short-circuited W(110)/Pca2_1-Hf0.5Zr0.5O2(001)/W(110) heterostructure, 8 cation planes thick, ordered alloy, bcc W strained to fit the film, abrupt single-domain model, polarization counted from cubic fluorite, with Sc in place of all the outermost cations and 1/2 O removed for each outermost cation at its top interface, polarized toward the top interface, at the interface that the polarization points away from / r²SCAN+rVV10 (remark: not checked against measurements; the film became distorted at an interface) / areal density of contacts from the film's Hf to the electrode's W: 15.1 per nm² / shortest length of contacts from the film's Hf to the electrode's W: 2.92 Å / mean length of contacts from the film's Hf to the electrode's W: 3.50 Å